Computed values

hexagonal MoS2 (2H, P63/mmc) with 6.25% Br occupancy of the S site (2.3×10²¹ Br atoms/cm³), bulk layered material, ordered neutral dopants, lattice constants fixed at pristine r2SCAN+rVV10 values, SOC neglected by HSE06 on r2SCAN+rVV10 geometries (remark: not checked against measurements; the conduction band edge is ill-defined) → shift on doping of the fourth-lowest level into which the conduction band edge splits (majority spin) 0.105 eV, spectral weight of the fourth-lowest level into which the conduction band edge splits (majority spin) 16 %, shift on doping of the fifth-lowest level into which the conduction band edge splits (majority spin) 0.402 eV, spectral weight of the fifth-lowest level into which the conduction band edge splits (majority spin) 7.0 %
In-doped 4H-SiC (P6₃mc, 3.0×10²¹ cm⁻³, 6.25% of Si sites substituted), periodic supercell, dopant charge state q = 0, h site next to 4 C, undoped r2SCAN cell parameters, site point group 3m, SOC not included by DFT-r2SCAN (remark: not checked against measurements; another form is close in energy, and other methods may prefer it; its carriers are neither clearly free nor bound) → shift on doping of the fourth-lowest level into which the conduction band edge splits (minority spin) 0.588 eV, spectral weight of the fourth-lowest level into which the conduction band edge splits (minority spin) 9 %